At the DFT (LDA) level, VPtS3Te [P3m1] shows a magnetization M of 0.2 Bohr magnetons per atom.
At the DFT-PBEsol level, Cu1 K1 S1 [P-6m2] (remark: without LO-TO splitting) shows an ω_max(Γ) of 263 1/cm.
At the LAK level, Ir1 Mo1 Ni1 Zn1 [I-4m2] (in the TaIrNiZn lattice) shows a DOS within ~0.2 eV of EF of 0.305 states/eV per atom, a mean Fermi speed of 3.696 10⁵ m/s, a spin polarization ratio near the Fermi energy of 48.73 % and a highest spin moment of any atom of 0.650 μ_B.
At the DFT-r2SCAN level, Al2 As2 In1 P1 [Immm] shows a mean atomic volume of 19 Å³/atom.
According to DFT-PBEsol, ZnTlAsSe [R3m] has a softest optical mode frequency at q = 0 (negative if unstable) of 36.36 1/cm, an isotropic average of the lattice thermal conductivity tensor at room temperature of 4.002 W/m-K, a basal-plane (⊥ c) lattice thermal conductivity at room temperature of 4.172 W/m-K, a lattice contribution to the c-axis thermal conductivity at room temperature of 3.662 W/m-K and an average lattice thermal conductivity of the isotopically pure crystal at room temperature of 4.030 W/m-K.
At the DFT-r2SCAN level, Hf6 Ni1 Pt1 [Pm-3] shows a softest optical mode frequency at q = 0 (negative if unstable) of 69.03 1/cm.
According to DD-PBE0, ordered Sc₀.₅Al₀.₅N [P4/mmm] (at 6 gigapascals) has a calculated min. direct gap of 1.308 eV.
According to DFT-HSE06, As2 Cs2 Hg1 Na2 [R-3m] has a calculated min. direct gap of 1.290 eV.
According to DFT-PBEsol, Ag1 Cd2 Pt1 [Pmmm] (in the Mg₂PtAg lattice) has a DOS within ~0.2 eV of EF of 0.308 states/eV per atom, a mean Fermi speed of 9.545 10⁵ m/s, a direction-averaged ωp of 7.561 eV and a directionally averaged resistivity–mean free path product of 9.892 10⁻¹⁶ Ω m².
According to DFT (LDA), Hg3 Se2 Sn1 Te2 [Fmm2] (in the SnPb₃Se₂Te₂ lattice) has a calculated Eg of 0.0 eV.
At the DFT (LDA) level, Pb4SnTe5 [Immm] (remark: doubtful) shows a harmonic mean of the directional hole effective masses of 0.055 m_e.
At the PBEsol+DMFT level, Hf1 N2 V3 [Amm2] (in the HfZr₃N₂ lattice) shows a maximum dynamically screened moment of a d shell in the paramagnetic state of 1.586 μ_B, a largest equal-time local magnetic moment of any d shell of 2.486 μ_B and a quasiparticle mass renormalization of 2.423.
At the DFT-r2SCAN level, 1T-PdSe₂ (+1.5% shear deformation between [0001] and [1-100]) shows a DOS within ~0.2 eV of EF of 0.371 states/eV per atom, a mean Fermi speed of 5.019 10⁵ m/s, a ΔE vs. the undeformed cell of 0.211 meV/atom and a shear stress τ of 0.204 GPa.
According to DFT-r2SCAN, Al1 O3 Sc1 [R3c] has a Debye temperature ΘD from the average sound velocity of 806.5 K.
According to SevenNet-0 (machine-learned potential), YZn3N3 [P63/mmc] has a softest optical mode frequency at q = 0 (negative if unstable) of 50.37 1/cm.
According to vdW-DF-cx, Pt1 Si1 Ti1 [P6₃mc] (remark: doubtful: it includes the strain energy of another functional's geometry) has an energy relative to the Pnma phase of 93.31 meV/atom.
At the MACE-MPA-0+D3(BJ) (machine-learned potential) level, Au2SiTe3 [Cmc21] shows a mean atomic volume of 28 Å³/atom.
At the DFT-r2SCAN level, CdIn2GeSbAs3 [Cm] (+1.5% uniaxial strain along [010], other dimensions held) (remark: doubtful: the gap is so narrow that the bands may be crossed or inverted) shows a calculated min. direct gap of 0.116 eV.
According to DFT-HSE06, Ba2 Br5 [Ibam] has an E_form of -2.1 eV/atom.
According to DFT-PBEsol, Ge2 La1 Mg1 Pd2 [P-3m1] has a mean atomic volume of 19 Å³/atom.
According to N12, Ca1 Cu1 Zn1 [Imma] has an E_form of -0.1 eV/atom.
According to PET-OMat-S (machine-learned potential), LuF3 [Pm-3m] (started as R-3c) has a mean atomic volume of 19 Å³/atom.
At the DFT-PBEsol level, Al1 Cu2 Zr1 [P6₃/mmc] shows an E_form of -0.4 eV/atom.
At the PET-MAD-S 1.6 (machine-learned potential) level, Bi1 Cu1 K2 [Cmcm] shows a bulk modulus of 18 GPa.